Computed values

Q: What does r2SCAN+rVV10 give for the etch step (*O)3Si(CH3) + H2O(g) → (*O)2Si(CH3)(OH) + *OH (H2O breaking the Si-O back bond) on OH-terminated SiO<sub>2</sub>(101) (α-cristobalite, single silanols, 4.9 OH nm⁻²) (1.63 nm² supercell)?
A: The change in surface-normal dipole per cell with products adsorbed vs. the pre-reaction surface (outward positive) is 0.11 e Å.

Q: What does r2SCAN+rVV10 give for the etch step (*Si)3Si(OH) + HF(g) → (*Si)2SiF(OH) + *SiH (HF breaking the Si-Si back bond) on hydrogen-terminated silicon (111) with one Si-H bond per top-layer atom (1.15 nm² supercell)?
A: The change in the slab's outward dipole per simulation cell on going from the unreacted surface to the saddle point is -0.12 e Å, the q<sub>Hirshfeld</sub>(reacting F, TS) is -0.21 e, the q<sub>Hirshfeld</sub>(reacting H, TS) is 0.00 e and the change in surface-normal dipole per cell with products adsorbed vs. the pre-reaction surface (outward positive) is 0.02 e Å.